According to GGA-PBE, AuCdEu [Pnma] has a density of 10.05 g/cm³, an energy above competing phases of -35 meV/atom, a cohesive energy of 2.56 eV/atom and a states at Fermi level of 0.81 per eV per atom.

At the GGA-PBEsol level, RuSc₂V₃ [R3̄m] shows a formation energy of -0.10 eV/atom.